* zinc-blende ZnO, -1.5% uniaxial strain along [111]: PBEsol E_strain 1.449 meV per atom, σ (uniaxial, tension positive) -2.476 GPa
* rock-salt YSe (Fm-3m, No. 225), -2.4% biaxial strain in the (001) plane: MACE-MPA-0 (machine-learned potential) E_strain 19.26 meV per atom, half-trace of the in-plane stress tensor (compression negative) -5.693 GPa
* Ca2HfMnBi4 (P-4m2, No. 115), -0.75% biaxial strain in the (001) plane: SevenNet-0 (machine-learned potential) E_strain 0.654 meV per atom, half-trace of the in-plane stress tensor (compression negative) -0.488 GPa
* SnSi2O6 (C2), +1.5% biaxial strain in the (001) plane, other dimensions held: rigid-ion Morse (force field) E_strain 1.195 meV per atom, half-trace of the in-plane stress tensor (compression negative) 0.900 GPa
* InAl2P3 (P3m1, No. 156), -1% uniaxial strain along [1-100]: GFN1-xTB (tight binding) E_strain 0.607 meV per atom, σ (uniaxial, tension positive) -0.848 GPa
* MgZn2O3 (P-3m1, No. 164), +4.5% biaxial strain in the (0001) plane, other dimensions held: PBE E_strain 43.94 meV per atom, half-trace of the in-plane stress tensor (compression negative) 14.07 GPa
* ScSbO4 (Cmmm, No. 65), +1.8% shear strain between [001] and [010]: PET-OMat-S (machine-learned potential) E_strain 0.905 meV per atom, τ_shear 1.311 GPa
* double perovskite Sr2ZnWO6 (P21/c, No. 14), +0.75% biaxial strain in the (001) plane: WC E_strain 0.901 meV per atom, half-trace of the in-plane stress tensor (compression negative) 1.550 GPa
* SnSi2CGe2 (P3m1), +2% biaxial strain in the (0001) plane, other dimensions held: PET-MAD-S 1.6+D3(BJ) (machine-learned potential) E_strain 10.18 meV per atom, half-trace of the in-plane stress tensor (compression negative) 4.061 GPa
* anatase (TiO2), +1% biaxial strain in the (001) plane: PBE E_strain 1.845 meV per atom, half-trace of the in-plane stress tensor (compression negative) 2.601 GPa
* SnPtS2Se2 (P3m1, No. 156), +1.12% shear strain between [11-20] and [0001]: rev-vdW-DF2 E_strain 0.139 meV per atom, τ_shear 0.157 GPa
* K3TaNb2O9 (P4/mmm, No. 123), +3.38% shear strain between [001] and [110]: SevenNet-0 (machine-learned potential) E_strain 0.873 meV per atom, τ_shear 2.752 GPa
* WMoS2Te2 (P3m1, No. 156), +2.25% shear strain between [1-100] and [11-20]: rev-vdW-DF2 E_strain 2.351 meV per atom, τ_shear 1.551 GPa
* WMoS4 (Pm, No. 6), +0.75% biaxial strain in the (001) plane: MACE-MPA-0+D3(BJ) (machine-learned potential) E_strain 2.103 meV per atom, half-trace of the in-plane stress tensor (compression negative) 2.496 GPa
* FeNiB2 (P21/m, No. 11), -0.75% uniaxial strain along [100]: MACE-MPA-0 (machine-learned potential) E_strain 0.475 meV per atom, σ (uniaxial, tension positive) -2.605 GPa
* Ba3ZrHf2O9 (P4/mmm, No. 123), +1% biaxial strain in the (001) plane, other dimensions held: PET-OMat-S (machine-learned potential) E_strain 3.487 meV per atom, half-trace of the in-plane stress tensor (compression negative) 3.620 GPa
* SnGeSi10 (Cm, No. 8), +2.25% shear strain between [001] and [010]: PET-OMat-S (machine-learned potential) E_strain 1.886 meV per atom, τ_shear 1.241 GPa
* KAlRu2O6 (Imm2, No. 44), +1% biaxial strain in the (001) plane, other dimensions held: MACE-MPA-0 (machine-learned potential) E_strain 2.600 meV per atom, half-trace of the in-plane stress tensor (compression negative) 3.662 GPa
* CdZnSe2 (R3m, No. 160), +3% biaxial strain in the (0001) plane: SevenNet-l3i5 (machine-learned potential) E_strain 12.32 meV per atom, half-trace of the in-plane stress tensor (compression negative) 2.410 GPa
* Ni4Pt2Si3 (Amm2), +0.5% uniaxial strain along [010]: MACE-MPA-0 (machine-learned potential) E_strain 0.119 meV per atom, σ (uniaxial, tension positive) 0.604 GPa
* rock-salt AgCl, +3% uniaxial strain along [001]: r2SCAN E_strain 2.174 meV per atom, σ (uniaxial, tension positive) 1.054 GPa
* YInAlN3 (P3m1, No. 156), -2% biaxial strain in the (0001) plane: MACE-MPA-0 (machine-learned potential) E_strain 11.19 meV per atom, half-trace of the in-plane stress tensor (compression negative) -7.657 GPa
* WMoTe4, nanosheet, +2% biaxial strain in its plane: PW91 E_strain 11.33 meV per atom, mean in-plane stress (σ_xx + σ_yy)/2 (negative in compression) 2.142 N/m
* HfMoSi (Pnma, No. 62), +2.25% shear strain between [010] and [001]: PET-MAD-S 1.6 (machine-learned potential) E_strain 3.271 meV per atom, τ_shear 2.835 GPa
* Sn3SiO8 (Immm), +1.5% biaxial strain in the (001) plane: MACE-MPA-0 (machine-learned potential) E_strain 6.981 meV per atom, half-trace of the in-plane stress tensor (compression negative) 6.356 GPa
* FePd3Cu3Al (P-4m2), +2.4% biaxial strain in the (001) plane, other dimensions held: EAM (force field) E_strain 13.95 meV per atom, half-trace of the in-plane stress tensor (compression negative) 6.566 GPa
* Sb2Se2Te (R-3m), -2% biaxial strain in the (0001) plane: r2SCAN+rVV10 E_strain 6.715 meV per atom, half-trace of the in-plane stress tensor (compression negative) -1.883 GPa
* HfW2TiO8 (Cmmm, No. 65), +1% uniaxial strain along [001]: SevenNet-l3i5 (machine-learned potential) (remark: doubtful: it relaxed to a cell whose proportions differ from the given one's by over 8%) E_strain 0.862 meV per atom, σ (uniaxial, tension positive) 2.344 GPa
* Sc4Co7Ge6 (Im-3m, No. 229), +1.6% uniaxial strain along [111]: PET-OMAD-S (machine-learned potential) E_strain 2.614 meV per atom, σ (uniaxial, tension positive) 3.820 GPa
* ScGe2SbSe5 (P3m1, No. 156), +3% uniaxial strain along [1-100], other dimensions held: rev-vdW-DF2 E_strain 4.509 meV per atom, σ (uniaxial, tension positive) 1.762 GPa
* CdZnS2 (R3m, No. 160), -2% biaxial strain in the (0001) plane: PET-OMAD-S (machine-learned potential) E_strain 6.251 meV per atom, half-trace of the in-plane stress tensor (compression negative) -2.349 GPa
* InTe (P63/mmc, No. 194), +1.6% uniaxial strain along [11-20], other dimensions held: PBE+D3(BJ) E_strain 1.394 meV per atom, σ (uniaxial, tension positive) 0.777 GPa